DFT results

When ZrRhGe in Pnma, No. 62 is calculated with r2SCAN meta-GGA, the high-energy cut-off of the phonon spectrum is 34 meV.
We ran r2SCAN meta-GGA on TaNb2Mo3 in P4/mmm and found that its high-energy cut-off of the phonon spectrum is 32 meV.
When TbZnSn in P63/mmc, No. 194 is calculated with r2SCAN meta-GGA, the high-energy cut-off of the phonon spectrum is 25 meV.
When ScPdPt2 in P4/mmm, No. 123 is calculated with PBEsol + spin-orbit coupling, the high-energy cut-off of the phonon spectrum is 32 meV.
We ran r2SCAN meta-GGA on HfTe3 in P21/m, No. 11 and found that its high-energy cut-off of the phonon spectrum is 25 meV.
When Ti2GaN in P63/mmc is calculated with r2SCAN meta-GGA, the high-energy cut-off of the phonon spectrum is 76 meV.
When ZrTaN in P4/nmm, No. 129 is calculated with r2SCAN meta-GGA, the high-energy cut-off of the phonon spectrum is 72 meV.
We ran r2SCAN meta-GGA on Ca2PdGe3 in P6/mmm, No. 191 and found that its high-energy cut-off of the phonon spectrum is 33 meV.